crystal & system & theory & remark & ¹⁷O QCC (C_Q) [MHz] \\
\hline
low-density amorphous InGaZnO4 (5.24 g/cm³) & O atom (bonded to 3 In and 1 Ga; 2.76 Å from the defect) at interstitial H (charge -1; as a hydroxyl; nearest metals Zn at 2.4 Å, In at 2.6 Å, In at 3.0 Å, Ga at 3.2 Å and Ga at 3.2 Å) & LAK on r2SCAN geometries & such values missed their lab check; a learned potential made the glass; metals trap two of the electrons, and in HSE06 such forms are almost never as stable as charge +1; includes a lasting rearrangement of the glass & -2.93 \\